First-principles data

otherwise bare Si0.5Ge0.5(001)-2×1 surface, biaxially strained by −2.0% to match the in-plane lattice of Si, reaction SiH2* → SiH* + H* (decomposition of an adsorbed fragment; the group's H moves to a surface Ge atom that is bonded to its site) bridging neighbouring atoms of two dimers in one row (Si and Si), 2.36 nm² cell | transition-state theory on HSE06-D3(BJ)//r²SCAN+rVV10 (remark: r2SCAN+rVV10 missed its lab check on barriers; one random arrangement of the alloy; the reference surface relaxed to a lower form) | log10 of the rate constant in s⁻¹ at 400 °C: 4.4 | log10 of the rate constant in s⁻¹ at 600 °C: 6.4 | log10 of the rate constant in s⁻¹ at 800 °C: 7.6 | log10 of the rate constant in s⁻¹ at 1000 °C: 8.5
gas-phase reaction Mo(CO)5(PMe3) → Mo(CO)5 + PMe3 | r²SCAN-D4//PBE0-D3(BJ) (remark: this method missed its lab check) | BDE_298: 191.2 kJ/mol
IGZO in R3m, rhombohedral, Al incorporated on the In sublattice, ordered model, neutral, 1e20 defects/cm³, averaged over directions | r²SCAN + T-matrix and Boltzmann transport (remark: this method missed its lab check; the real, disordered material conducts heat much less well) | κ_lat at 300 K with the defects modeled as pure mass disorder: 23.1 W/mK | lattice thermal conductivity at 300 K with defect scattering from force-constant changes only: 23.9 W/mK
the gas-phase dissociative ionization e⁻ + AsFCl2 → AsFCl + Cl⁺ + 2 e⁻ | PBE0-D3(BJ)//ωB97X-D3(BJ) (remark: not checked against measurements) | Eth (thermochemical, 0 K): 16.28 eV
Cu transport along the (11-21)/[1-100] symmetric tilt grain boundary in hexagonal close-packed Ru | DFT (PBEsol) (remark: the same calculation in r2SCAN missed its lab check) | segregation energy relative to the most stable site in bulk Ru (negative = favourable): -0.56 eV
gaseous MoHCp(CO)3 | PBE0-D3(BJ) | electric dipole moment: 4.07 D | energy of the highest occupied molecular orbital (HOMO): -6.60 eV | calculated HOMO-LUMO gap (E_LUMO − E_HOMO): 5.54 eV | zero-point vibrational energy: 308.8 kJ/mol | standard molar entropy at 298 K: 457 J/(mol K)
(110) facet of monoclinic Hf0.5Zr0.5O2 (space group P21/c), with water at a chemical potential of -1.0 eV from a free molecule's energy at 0 K, lowest termination found | r²SCAN+rVV10 (remark: not checked against measurements) | water coverage: 7.9 H2O per nm²
Si(110) at 1 ML H coverage (one H on every top-layer Si), PCl3 adsorbed, 1.25 nm² cell | ωB97M-V//r²SCAN+rVV10 (remark: not checked against measurements) | adsorption energy of the intact molecule, negative when bound: -0.36 eV
Ru/β-Mo2N(001) (single adatom, clean surface) | r²SCAN+rVV10 (remark: this method missed its lab check on barriers; the slab's magnetism may be an artefact) | hopping diffusion barrier E_hop along the lowest-barrier direction: 0.848 eV
V adatom on a free-standing 1T-ZrS2 monolayer containing a single top-layer S vacancy, where it lands from below | r²SCAN+rVV10 (remark: this method missed its lab check) | height above the mid-plane of the sheet: -1.89 Å
wurtzite-type AlN with ytterbium substituted on 8.33% of the cation sites, stress-free, one quasi-random Al44Yb4N48 cell | DFT (PBEsol) (remark: the same calculation in r2SCAN+rVV10 missed its lab check) | ε∞ (E ⊥ c): 4.80 | ε∞ parallel to c: 5.02
amorphous In-Ga oxide (In:Ga = 1:2), Ga atom (bonded to 5 O; 3.31 Å from the defect) at interstitial H (charge -1; as H on metal; nearest metals Ga at 1.5 Å, Ga at 2.1 Å, In at 2.8 Å, Ga at 2.8 Å and In at 2.9 Å) | HSE06 on r²SCAN geometries (remark: such values missed their lab check; a learned potential made the glass; usually not the lowest form at this charge; the sign means little, as η is near 1) | nuclear quadrupole coupling constant C_Q of ⁷¹Ga: 11.1 MHz
SiF2(a) → SiF(a) + F(a) on the Si-terminated (112) face of the tetragonal polymorph of WSi2 | r²SCAN+rVV10//rev-vdW-DF2 (remark: not checked against measurements; the surface itself rearranges) | reaction energy E_rxn, non-interacting separate adsorbates: -0.14 eV
α-cristobalite SiO2(101) with 4.9 Si-H per nm², (dimethylamino)trimethylsilane adsorbed, 1.63 nm² cell | rev-vdW-DF2//r²SCAN+rVV10 (remark: not checked against measurements) | adsorption energy of the intact molecule, negative when bound: -0.38 eV
amorphous In-Ga-Zn oxide (In:Ga:Zn = 4:2:3), In atom (neighbours O at 2.02, 2.14, 2.16, 2.20 and 2.24 Å; nearest metal Zn at 2.99 Å; 2.41 Å from the defect) at an O vacancy (charge +1; the missing O was bonded to 4 In; nearest metals In at 2.2 Å, In at 2.3 Å, In at 2.4 Å, In at 2.5 Å and In at 3.2 Å) | DFT (r2SCAN) (remark: not checked against measurements; a learned potential made the glass; it may ionize in a larger cell; this method's Ga and In couplings were 30 to 70% too small in two measured radicals; the isotropic part lacks core polarization; this form is never the stable one in HSE06) | isotropic hyperfine interaction with the indium-115 nucleus: 557 MHz | smallest-magnitude principal value of the ¹¹⁵In hyperfine tensor: 542 MHz | principal ¹¹⁵In hyperfine coupling constant of intermediate magnitude: 542 MHz | ¹¹⁵In hyperfine interaction along the principal axis of strongest coupling: 587 MHz
the reaction MoOI3* → MoI3* + O* on Si-terminated tetragonal MoSi2(112) | harmonic transition-state theory on optB88-vdW//rev-vdW-DF2 (remark: the same calculation in rev-vdW-DF2 missed its lab check on barriers; the saddle has no imaginary mode on a rigid slab; further bonds break past the saddle) | log10 of the forward rate constant in s⁻¹ at 200 °C: 11.5 | log10 of the forward rate constant in s⁻¹ at 300 °C: 11.6 | log10 of the forward rate constant in s⁻¹ at 400 °C: 11.7 | 300 °C reverse rate constant per site at unit coverages, log10(k/s⁻¹): 4.7
gaseous CHCOH, 10 Pa in 100 Pa of N2 | unimolecular rate theory on CCSD(T)//PBE0-D3(BJ) (remark: the same calculation in ωB97M-V missed its lab check on main-group rates; faster routes may be missing) | log10 of an upper bound on the total one-step unimolecular decomposition rate in s⁻¹ at 100 °C: -28.2 | log10 of an upper bound on the total one-step unimolecular decomposition rate in s⁻¹ at 200 °C: -19.6 | log10 of an upper bound on the total one-step unimolecular decomposition rate in s⁻¹ at 300 °C: -14.0 | log10 of an upper bound on the total one-step unimolecular decomposition rate in s⁻¹ at 400 °C: -10.2
antiferrodistortive strontium titanium oxide, Al incorporated on the Ti sublattice, charge +1, spin 1, about C1 symmetry | DD-PBE0 on HSE06 geometries (remark: some of the distortion may be the host's own) | total aluminum spin population: -0.02 electrons | total oxygen spin population: 2.13 electrons | total strontium spin population: -0.02 electrons | total titanium spin population: -0.09 electrons
hydroxylated monoclinic ZrO2(-111), with 4.5 bridging OH per nm², reaction O-H* + Hf(NMe2)4 → O-Hf(NMe2)3* + HNMe2 (Hf(NMe2)4 = tetrakis(dimethylamido)hafnium) at a full inhibitor layer of aniline (bound by aniline + OH* → C6H6N* + H2O; 2.3 per nm²), 1.33 nm² cell, gas at 10 Pa | transition-state theory on rev-vdW-DF2//r²SCAN+rVV10 (remark: not checked against measurements; from a constrained structure, not a true saddle; the top may be a constrained point on the way into the layer; with estimated vibrations) | log10 of the net rate per site in s⁻¹ at 150 °C, for this reaction in the absence of competing ones: 1.2 | log10 of the net rate per site in s⁻¹ at 250 °C, for this reaction in the absence of competing ones: 0.4 | log10 of the net rate per site in s⁻¹ at 350 °C, for this reaction in the absence of competing ones: -0.2
isolated neutral C–Kr atom pair, lowest electronic state found, relative to the separate atoms | scalar-relativistic PBE0 (remark: not checked against measurements) | two-body interaction energy at 0.4 Å separation: 909.8 eV | two-body interaction energy at 0.45 Å separation: 658.5 eV | two-body interaction energy at 0.5 Å separation: 488.6 eV | two-body interaction energy at 0.6 Å separation: 288.0 eV | two-body interaction energy at 0.7 Å separation: 180.3 eV | two-body interaction energy at 0.8 Å separation: 114.2 eV
amorphous phase of In-Ga-Zn-O with 5:1:3 cation stoichiometry, Zn atom (bonded to 5 O at 1.98 to 2.17 Å), defect-free, quenched sample 2 | DFT (r2SCAN) (remark: such values missed their lab check; a learned potential made the glass) | nuclear quadrupole coupling constant C_Q of ⁶⁷Zn: 19.0 MHz | electric-field-gradient (EFG) asymmetry η: 0.56
the reaction AlH2Br* → AlH2* + Br* on Al-terminated γ-TiAl(110) | optB88-vdW//rev-vdW-DF2 (remark: the same calculation in rev-vdW-DF2 missed its lab check; a bond is so stretched that an adsorbate may be little more than its pieces) | forward activation barrier from the adsorbed reactant: 0.46 eV
the reaction RhCl* → Rh* + Cl* on Rh(211) precovered with 23.4 Si per nm², 1.07 nm² cell | optB88-vdW//rev-vdW-DF2 (remark: the same calculation in rev-vdW-DF2 missed its lab check on clean surfaces' barriers; the surface itself rearranges; the layer rearranges into a lower form than its reference; an adsorbed state may be short-lived; the layer has a lower arrangement that the search missed; only an estimate, as no saddle converged; a reactant or product has no intact minimum; the top lies below the separated reactants or products) | transition-state energy relative to the separately adsorbed products: -0.53 eV
the gas-phase reaction Hf(NHtBu)(NMe2)3 → Hf(NH2)(NMe2)3 + Me2C=CH2 | CCSD(T)//PBE0-D3(BJ) (remark: not checked against measurements) | one-step activation enthalpy at 298 K: 292.2 kJ/mol
BHF2* dissociation to BF2* + H* at the (111) surface of molybdenum | optB88-vdW//rev-vdW-DF2 (remark: the same calculation in rev-vdW-DF2 missed its lab check; no saddle was found on the path) | energy barrier of the proposed pathway from the adsorbed reactant: 0.18 eV | energy of the highest point on the proposed path relative to the gas-phase reactant: -1.01 eV
Lu4C7 in P21/c, monoclinic, r2SCAN structure, axes a < c < b | LAK + Boltzmann transport with a constant mean free path (remark: the same calculation in r2SCAN missed its lab check; its Fermi surface is small, so slight doping could change this greatly; it has a gap, or nearly one, in some functional, so may be no metal; the mean Hall coefficient's sign depends on the scattering that is assumed; so anisotropic that a polycrystal's value can lie far from the mean) | ordinary RH at 295 K (low-field limit, directional average, negative if electron-like): 22.5 ×10⁻¹⁰ m³/C
orthorhombic (Pca2_1) Hf0.5Zr0.5O2(111) ferroelectric capacitor with Ru(0001) electrodes at zero bias, 6 cation planes thick, ordered alloy, hcp Ru strained to fit the film, abrupt single-domain model, polarization counted from cubic fluorite, with 1/2 O removed and 1/2 N added for each outermost cation at its top interface, polarized away from the top interface | LDA on r²SCAN+rVV10 geometries (remark: not checked against measurements) | Ez in the film (+z along the out-of-plane polarization): 2.1 MV/cm
clean (100) surface of TiN, O atom (bonded to H and C, and to Ti of the surface; donating an H bond to O) of intact adsorbed hexafluoroacetylacetone (enol), coverage 0.86 per nm² | PBEsol ΔSCF on r²SCAN+rVV10 geometries (remark: its lab check passed, but had no case like this; at best metastable, as a reacted form is lower) | oxygen 1s electron binding energy below the Fermi level after calibration against a single experimental peak: 533.39 eV
Cu2O(100) with 5.6 bridging OH per nm² (a model of copper's native oxide), reaction O-H* + HfCpCl3 → O-HfCl3* + CpH (HfCpCl3 = trichloro(cyclopentadienyl)hafnium), 1.43 nm² cell, gas at 10 Pa | transition-state theory on rev-vdW-DF2//r²SCAN+rVV10 (remark: this method missed its lab check on sticking probabilities; includes a rearrangement of the surface; with estimated vibrations) | log10 of the net rate per site in s⁻¹ at 150 °C, for this reaction in the absence of competing ones: 0.0 | log10 of the net rate per site in s⁻¹ at 250 °C, for this reaction in the absence of competing ones: -0.3 | log10 of the net rate per site in s⁻¹ at 350 °C, for this reaction in the absence of competing ones: -0.5 | log10 of the net rate per site in s⁻¹ at 450 °C, for this reaction in the absence of competing ones: -0.6
single Cr atom on freestanding 1H-phase MoTe2 monolayer with two Te vacancies on opposite faces at nearest sites, at the transition state for passing through | r²SCAN+rVV10 | magnitude of z relative to the sheet midplane: 1.65 Å | Bader charge on the Cr atom: 0.59 e | Hirshfeld spin moment of Cr: 3.33 μB | total spin moment M_tot: 2 μB | nearest-neighbour Cr–Mo distance: 2.35 Å | nearest-neighbour Cr–Te distance: 2.65 Å
adsorbate-free Cu (111) facet, O atom (bonded to C, and to 2 Cu of the surface) of intact adsorbed HCHO, coverage 1.14 per nm² | PBEsol ΔSCF on r²SCAN+rVV10 geometries (remark: not checked against measurements) | ΔBE(O 1s) vs. O bonded to C in HCHO(g) (adsorbate-free surface work function Φ added): -4.10 eV
aqueous [RuOF5]⁻, octahedral, singlet | ωB97M-V/SMD//B3LYP-D4 with no outer waters (remark: a closed shell was kept, though an open one is lower) | E(HOMO): -11.279 eV | LUMO level (possibly a diffuse orbital): -3.156 eV | continuum solvation energy: -219.7 kJ/mol | dipole moment (origin at the center of mass): 4.79 D